According to r2SCAN, orthorhombic Au3Hf (Pmmn, no. 59) (a < b setting) (remark: not checked against measurements) has a ballistic conductance per area (across the (001) plane) of 0.368 ×10¹⁵ S/m², a ballistic conductance per area (across the (100) plane) of 0.491 ×10¹⁵ S/m², a ballistic conductance per area (across the (010) plane) of 0.698 ×10¹⁵ S/m², a ballistic conductance per area (across the (110) plane) of 0.555 ×10¹⁵ S/m², a ballistic conductance per area (across the (101) plane) of 0.462 ×10¹⁵ S/m² and a ballistic conductance per area (across the (011) plane) of 0.548 ×10¹⁵ S/m².
At the r2SCAN level, La3Rh4Ge4 (Immm) (r2SCAN structure, axes a < b < c) shows a ballistic conductance per area (across the (111) plane) of 0.365 ×10¹⁵ S/m².
According to r2SCAN, hexagonal OsHfP (P-62m, no. 189) (remark: not checked against measurements; the lattice has imaginary phonons at 295 K in one or more functionals) has a ballistic conductance per area (across the (0001) plane) of 0.714 ×10¹⁵ S/m², a ballistic conductance per area (across the (10-10) plane) of 0.297 ×10¹⁵ S/m², a ballistic conductance per area (across the (11-20) plane) of 0.295 ×10¹⁵ S/m², a ballistic conductance per area (across the (10-11) plane) of 0.617 ×10¹⁵ S/m² and a ballistic conductance per area (mean over all planes) of 0.471 ×10¹⁵ S/m².